Q: What does optB88-vdW//rev-vdW-DF2 give for the reaction Si(CH3)(N(C(CH3)(NCH3))(CH3))* → SiN(C(CH3)(NCH3))(CH3)* + CH3* on Ru(0001) (remark: not checked against measurements)?
A: The reaction energy with each species adsorbed separately is 0.42 eV.

Q: What does HSE06-D3(BJ)//r²SCAN+rVV10 give for the reaction OH* + FC6H4NH2 → C6H5FN* + H2O on SiOCH model surface of methylated a-SiO2 (2.8 Si-CH3/nm², 1.4 OH/nm²) (simulation cell cross-section 1.45 nm²) (remark: not checked against measurements; one patch of a glass that a learned potential made; the slab may have a lower form)?
A: The adsorbed-product state energy with respect to the isolated reactants is -0.32 eV, the reaction energy to the fully separated products, referenced to the separated reactants is 0.07 eV and the energy of desorption of the volatile product is 0.39 eV.

Task: estimate the r²SCAN+rVV10//rev-vdW-DF2 result for the reaction CHC* → C2* + H* on N/Ti-terminated TiN(100) (remark: not checked against measurements).
Answer: reaction energy with each species adsorbed separately 1.37 eV

Task: estimate the rev-vdW-DF2 result for *NH3 → *NH2 + *H on Rh(111) predosed with nitrogen to 6.0 atoms nm⁻² (cell cross-section 1.01 nm^2) (remark: not checked against measurements; the layer rearranges into a lower form than its reference; the layer has a lower arrangement that the search missed).
Answer: reaction energy with each species adsorbed separately 0.75 eV

Task: estimate the RPBE//rev-vdW-DF2 result for the surface reaction CH3N(C)CH2CN(CH3)CH3_ads → CH3N(C)CH2CN(CH2)CH3_ads + H_ads on single-crystal Ni(111) (remark: not checked against measurements).
Answer: reaction energy with each species adsorbed separately 0.07 eV

Q: What does RPBE//rev-vdW-DF2 give for the surface reaction CH3CH(CH3)O(ads) → CH3C(CH3)O(ads) + H(ads) on C49-TiSi2(021) with Si termination (lattice parameters a < c < b) (remark: not checked against measurements; the surface itself rearranges)?
A: The reaction energy with each species adsorbed separately is 0.68 eV.

Q: What does RPBE//rev-vdW-DF2 give for the reaction AlH(CH3)F* → AlH(CH3)* + F* on Al/Rh-terminated RhAl(110) (remark: this method puts whole depositions too far uphill; a bond is so stretched that an adsorbate may be little more than its pieces)?
A: The reaction energy with each species adsorbed separately is 0.69 eV.

Q: What does optB88-vdW//rev-vdW-DF2 give for the reaction C2H6* → C2H5* + H* on Ru/Si-terminated CsCl-type RuSi(110) (remark: not checked against measurements)?
A: The reaction energy with each species adsorbed separately is 0.47 eV.

Task: estimate the r²SCAN+rVV10//rev-vdW-DF2 result for the reaction BH3* → BH2* + H* on Mo(110) precovered with 10.7 F per nm² (1.12 nm² cell) (remark: not checked against measurements; the layer rearranges into a higher form than its reference, and a lower one may exist; the layer has a lower arrangement that the search missed).
Answer: reaction energy with each species adsorbed separately -0.36 eV

Q: What does rev-vdW-DF2 give for the dissociation of Ta(NH)Cl3* into Ta(NH)Cl2* and Cl* on N-terminated ε-TaN(10-11) (remark: this method puts whole depositions too far uphill)?
A: The reaction energy with each species adsorbed separately is -0.96 eV.

Q: What does rev-vdW-DF2 give for the surface reaction CCHCHC(C)O_ads → CCHCHCC_ads + O_ads on single-crystal Ir(211) (remark: not checked against measurements)?
A: The reaction energy with each species adsorbed separately is -0.21 eV.

Q: What does optB88-vdW//r²SCAN+rVV10 give for the reaction MoCl5 → MoCl4* + Cl* at a full inhibitor layer of butylphosphonic acid (bound by BuPO3H2 + OH* → PC4H10O3* + H2O; 3.4 per nm²) on a-TiO2 (4.1 OH/nm²) (simulation cell cross-section 1.46 nm²) (remark: not checked against measurements; a product has no bond to the surface, and might desorb; a surface atom is drawn up, over an unknown barrier; one patch of a glass that a learned potential made)?
A: The adsorbed-product state energy with respect to the isolated reactants is -1.05 eV.

Q: What does r²SCAN+rVV10//rev-vdW-DF2 give for the reaction Al(N(CH3)2)2(EtCp)* → Al(N(CH3)2)2* + (EtCp)* on Al/Ir-terminated IrAl(110) (remark: this method puts whole depositions too far uphill)?
A: The reaction energy with each species adsorbed separately is -0.39 eV.

Task: estimate the optB88-vdW//r²SCAN+rVV10 result for the reaction [C2H3O2]* + HfCp2Me2 → Me* + [C2H3O2]Hf(C5H5)2Me (HfCp2Me2 = bis(cyclopentadienyl)dimethylhafnium) at a full inhibitor layer of acetic acid (bound by AcOH + NH2* → C2H3O2* + NH3; 4.3 per nm²) on amorphous Si3N4 with 4.3 NH2 and 4.3 NH per nm² (1.16 nm² cell) (remark: not checked against measurements; its edge-sharing tetrahedra may be unusually reactive; one patch of a glass that a learned potential made; other bonds change too; the slab has a lower form).
Answer: adsorbed-product state energy with respect to the isolated reactants -1.50 eV and reaction energy to the fully separated products, referenced to the separated reactants -0.75 eV

Task: estimate the ωB97M-V//r²SCAN+rVV10 result for the reaction OH* + EtSH → SEt* + H2O (EtSH = ethanethiol) on a-Al2O3 (7.2 OH/nm²) (simulation cell cross-section 1.11 nm²) (remark: not checked against measurements; one patch of a glass that a learned potential made; other bonds change too; the slab has a lower form).
Answer: adsorbed-product state energy with respect to the isolated reactants -0.07 eV, reaction energy to the fully separated products, referenced to the separated reactants 0.98 eV and energy of desorption of the volatile product 1.05 eV

Q: What does rev-vdW-DF2//r²SCAN+rVV10 give for the etch step (*Si)2SiCl2 + Cl2(g) → (*Si)SiCl3 + *SiCl (Cl2 breaking the Si-Si back bond; once the site has reacted with 1 Cl2) on Si(111) with every top Si atom bearing a single Cl (1.15 nm^2 surface supercell) (remark: not checked against measurements; a ligand bridges two atoms, which the equation doesn't show; an adsorbed atom starts beneath the surface; includes the strain of a crowded layer; other bonds change too)?
A: The reaction energy from the separated reactants to the product is -0.73 eV.